Calculated properties

formula; space group; case; method; mean distance from Fe to its 13 nearest neighbours [Å]
Hf2V2FeRuNi2; Pmm2; superlattice with 1/1 periodicity; r²SCAN; 2.732